Computed values

Compound & Space group & System & Method & Result \\
\hline
tetragonal HfTiO4 & I-4m2 & biaxial ε∥ = -2.4%, (001) plane & MACE-MPA-0 (machine-learned potential) & elastic strain energy 12.85 meV/atom; average in-plane stress (σxx + σyy)/2 (tensile > 0) -6.587 GPa \\
wurtzite AlSb & P63mc & (11-20)-plane biaxial strain: +2.4%, cell clamped out of plane & MACE-MPA-0 (machine-learned potential) & elastic strain energy 11.98 meV/atom; average in-plane stress (σxx + σyy)/2 (tensile > 0) 2.526 GPa \\
rhombohedral YSc3Al3N7 & R3m & biaxial ε∥ = +1.2%, (0001) plane & PET-MAD-S 1.6 (machine-learned potential) & elastic strain energy 4.699 meV/atom; average in-plane stress (σxx + σyy)/2 (tensile > 0) 5.896 GPa \\
epsilon-CoSi & - & (111)-plane biaxial strain: +2.4%, cell clamped out of plane & GFN1-xTB (tight binding) & elastic strain energy 16.43 meV/atom; average in-plane stress (σxx + σyy)/2 (tensile > 0) 8.832 GPa \\
orthorhombic FeAlF5 & Immm & under uniaxial strain of +0.75% in the [010] direction & PET-OMat-S (machine-learned potential) & elastic strain energy 0.252 meV/atom; longitudinal stress in uniaxial tension (+) or compression (−) 0.902 GPa \\
monoclinic RbTlBi2O4 & C2 & under uniaxial strain of -1% in the [100] direction & MACE-MPA-0 (machine-learned potential) & elastic strain energy 0.101 meV/atom; longitudinal stress in uniaxial tension (+) or compression (−) -0.176 GPa \\
hexagonal Ca2H3PO6 & P-62m & under uniaxial strain of +1.2% in the [0001] direction & r2SCAN & elastic strain energy 0.489 meV/atom; longitudinal stress in uniaxial tension (+) or compression (−) 1.244 GPa \\
Ta2Nb3VN6 & P3m1 & +2% uniaxial strain along [1-100] & PET-MAD-S 1.6 (machine-learned potential) & elastic strain energy 6.467 meV/atom; longitudinal stress in uniaxial tension (+) or compression (−) 9.680 GPa \\